At the r2SCAN+rVV10 level, orthorhombic ScInZnSe$_3$ (Cmcm) (+1% biaxial strain in the (010) plane) shows an energy relative to the unstrained cell of 1.349 meV/atom and a mean in-plane stress, positive in tension of 0.883 GPa.
At the DFT-LDA level, orthorhombic CaAg$_2$GeS$_4$ (I222) (+1.5% uniaxial strain along [100]) shows an energy relative to the unstrained cell of 0.886 meV/atom and a uniaxial stress, positive in tension of 0.902 GPa.
According to MEAM (force field), ω-Ti (+0.75% uniaxial strain along [0001]) has an energy relative to the unstrained cell of 0.525 meV/atom and a uniaxial stress, positive in tension of 1.270 GPa.
At the GGA-PBEsol level, monoclinic SrH$_2$PbO$_2$BrCl (Cm) (+3% uniaxial strain along [100], other dimensions held) shows an energy relative to the unstrained cell of 2.350 meV/atom and a uniaxial stress, positive in tension of 1.305 GPa.
According to GGA-PBEsol, tetragonal In$_2$GaP$_2$As (I$\bar{4}$m2) (+3% biaxial strain in the (001) plane, other dimensions held) has an energy relative to the unstrained cell of 18.69 meV/atom and a mean in-plane stress, positive in tension of 3.897 GPa.
At the vdW-DF3-opt2 level, tetragonal In$_2$Al$_2$SbAs$_3$ (P$\bar{4}$m2) (-0.75% uniaxial strain along [001]) shows an energy relative to the unstrained cell of 0.253 meV/atom and a uniaxial stress, positive in tension of -0.362 GPa.
At the GGA-PBEsol level, LiNbO3-type MgTiO$_3$ (R3c) (-1% uniaxial strain along [11-20]) shows an energy relative to the unstrained cell of 0.769 meV/atom and a uniaxial stress, positive in tension of -2.405 GPa.
According to vdW-DF2, monoclinic Hf$_3$N$_4$ (C2/m) (-1.5% biaxial strain in the (001) plane) has an energy relative to the unstrained cell of 7.501 meV/atom and a mean in-plane stress, positive in tension of -5.786 GPa.
According to PET-OMat-S (machine-learned potential), trigonal Rh$_2$In$_3$ (P$\bar{3}$m1) (-2.4% uniaxial strain along [0001], other dimensions held) has an energy relative to the unstrained cell of 7.492 meV/atom and a uniaxial stress, positive in tension of -5.398 GPa.
According to PET-MAD-S 1.6 (machine-learned potential), triclinic CdHg$_5$S$_2$Se$_4$ (P1) (-0.5% biaxial strain in the (001) plane) has an energy relative to the unstrained cell of 0.243 meV/atom and a mean in-plane stress, positive in tension of -0.307 GPa.
At the GGA-PBEsol level, GaAl3N4 (R-3m) (-1.5% uniaxial strain along [1-100]) shows an energy relative to the unstrained cell of 3.220 meV/atom and a uniaxial stress, positive in tension of -8.005 GPa.
According to MACE-MPA-0 (machine-learned potential), orthorhombic Y$_4$AsBiSb$_2$ (Cmmm) (-1.2% biaxial strain in the (001) plane) has an energy relative to the unstrained cell of 3.044 meV/atom and a mean in-plane stress, positive in tension of -1.422 GPa.
According to DFT-LDA, orthorhombic Sc$_4$Se$_3$SCl$_4$ (Fmm2) (+2% biaxial strain in the (001) plane, other dimensions held) has an energy relative to the unstrained cell of 8.188 meV/atom and a mean in-plane stress, positive in tension of 2.766 GPa.
At the r2SCAN+D3(BJ) level, orthorhombic AuC$_2$N$_3$ (Cmcm) (+1.2% biaxial strain in the (001) plane) shows an energy relative to the unstrained cell of 0.423 meV/atom and a mean in-plane stress, positive in tension of 0.402 GPa.
According to PET-MAD-S 1.6 (machine-learned potential), rhombohedral HgGa$_4$P$_4$Se (R3m) (-0.75% biaxial strain in the (0001) plane) has an energy relative to the unstrained cell of 1.214 meV/atom and a mean in-plane stress, positive in tension of -1.199 GPa.
At the vdW-DF-cx level, tetragonal Ge$_2$Si (I$\bar{4}$m2) (+3% shear strain between [001] and [110]) shows an energy relative to the unstrained cell of 4.009 meV/atom and a shear stress of 1.923 GPa.
At the DFT-LDA level, CdHg5Te6 (P3m1) (+1.6% uniaxial strain along [0001], other dimensions held) shows an energy relative to the unstrained cell of 1.958 meV/atom and a uniaxial stress, positive in tension of 1.162 GPa.
According to r2SCAN+SOC, CsRb2BiF6 (R3) (-0.5% biaxial strain in the (0001) plane) has an energy relative to the unstrained cell of 0.185 meV/atom and a mean in-plane stress, positive in tension of -0.233 GPa.
According to r2SCAN+D3(BJ), rhombohedral KNa$_2$LaI$_6$ (R3) (+1.5% biaxial strain in the (0001) plane) has an energy relative to the unstrained cell of 1.130 meV/atom and a mean in-plane stress, positive in tension of 0.286 GPa.
At the PET-OMat-S (machine-learned potential) level, tetragonal Ta$_2$Si$_3$C$_4$Ge (I$\bar{4}$m2) (-4.5% biaxial strain in the (110) plane) shows an energy relative to the unstrained cell of 29.46 meV/atom and a mean in-plane stress, positive in tension of -7.744 GPa.
According to PBEsol+D3(BJ), trigonal AcScTeO$_6$ (P312) (-1% uniaxial strain along [0001]) has an energy relative to the unstrained cell of 0.472 meV/atom and a uniaxial stress, positive in tension of -1.053 GPa.
At the r2SCAN+rVV10+SOC level, Na2LaBiTeS3 (Pm) (+1% uniaxial strain along [001], other dimensions held) shows an energy relative to the unstrained cell of 0.611 meV/atom and a uniaxial stress, positive in tension of 0.731 GPa.
At the MACE-MPA-0 (machine-learned potential) level, Ca4AsSbO (I4mm) (+1.6% biaxial strain in the (100) plane, other dimensions held) shows an energy relative to the unstrained cell of 4.251 meV/atom and a mean in-plane stress, positive in tension of 1.672 GPa.
At the r²SCAN level, BaHfP2O8 (P-3m1) (-1.5% biaxial strain in the (0001) plane) shows an energy relative to the unstrained cell of 5.052 meV/atom and a mean in-plane stress, positive in tension of -3.636 GPa.
At the MACE-MPA-0 (machine-learned potential) level, stannite-type Cu$_2$ZnGeSe$_4$ (+2% biaxial strain in the (001) plane, other dimensions held) shows an energy relative to the unstrained cell of 6.829 meV/atom and a mean in-plane stress, positive in tension of 2.314 GPa.
At the r²SCAN level, tetragonal Y$_2$ScInN$_4$ (P4mm) (+2% biaxial strain in the (001) plane) shows an energy relative to the unstrained cell of 9.945 meV/atom and a mean in-plane stress, positive in tension of 5.887 GPa.
According to rigid-ion Morse (force field), two-layer pseudowollastonite (CaSiO$_3$) (+2% biaxial strain in the (001) plane) has an energy relative to the unstrained cell of 2.382 meV/atom and a mean in-plane stress, positive in tension of 1.337 GPa.
According to r2SCAN+D3(BJ), Ca3MgO4 (Cmmm) (-1.6% uniaxial strain along [001]) has an energy relative to the unstrained cell of 2.094 meV/atom and a uniaxial stress, positive in tension of -3.365 GPa.
At the PET-MAD-S 1.6 (machine-learned potential) level, rhombohedral AcKSe$_2$ (R$\bar{3}$m) (-1% biaxial strain in the (0001) plane) shows an energy relative to the unstrained cell of 1.626 meV/atom and a mean in-plane stress, positive in tension of -0.778 GPa.
According to r2SCAN+D3(BJ)-ATM, CuAl3P2Se2 (P-4m2) (+2% biaxial strain in the (001) plane) has an energy relative to the unstrained cell of 5.717 meV/atom and a mean in-plane stress, positive in tension of 2.161 GPa.
At the GFN1-xTB (tight binding) level, trigonal SnSi$_5$ (P3m1) (-1.5% biaxial strain in the (0001) plane) shows an energy relative to the unstrained cell of 5.285 meV/atom and a mean in-plane stress, positive in tension of -2.373 GPa.
At the EAM (force field) level, hcp Co (+4.5% shear strain between [1-100] and [0001]) shows an energy relative to the unstrained cell of 4.411 meV/atom and a shear stress of 2.840 GPa.